Calculated properties

compound, system, theory, largest displacement in the slab (as the SiF3 comes clear) [Å]
Si(111) surface capped with one H per outermost atom and then modified by adding HF at an areal density of 3.5 nm⁻², "recoil ejection of SiF3 from the surface, 4.498 eV of recoil energy imparted along the outward normal to the entire SiF3 moiety, attached via 1 Si–Si bond with its Si lying 0.93 Å beneath the topmost atom, 1.15 nm² simulation cell, 0 K, single run", r²SCAN molecular dynamics, 0.42